Simulation summary

| Compound | Space group | Case | Functional | Remark | Result |
|---|---|---|---|---|---|
| tetragonal EuGa4 | I4/mmm | (001) biaxial strain, ε = +4.5% | PET-OMat-S (machine-learned potential) | - | strain energy per atom 19.67 meV atom⁻¹; avg. in-plane stress (+ = tension) 2.996 GPa |
| CdBe3Te4 | P-43m | - | PBEsol | - | mean atomic volume 24.9 Å³/atom |
| trigonal Mg5Te6Zn | P31m | in the unit cell of ZnCd5Te6 | PBEsol | - | calculated E_gap 2.09 eV |
| GST124 | - | 2D form | WC | without LO-TO splitting | top zone-centre optical mode 178 cm-1 |
| TiZr2Se6 | Immm | - | r²SCAN | - | net magnetic moment μ 0.09 μ_B/atom |
| Na3Cl2Br | P-6m2 | - | r²SCAN | - | calculated E_gap 4.70 eV |
| hexagonal cadmium selenide | - | (0001) biaxial strain, ε = +2.4% | PET-OMAD-S (machine-learned potential) | - | softest optical mode frequency at q = 0 (negative if unstable) 33.81 cm-1 |
| rhombohedral CdPbSSe | R3m | -1% uniaxial strain parallel to [0001] | revTPSS | - | calculated direct gap E_g,dir 0.956 eV |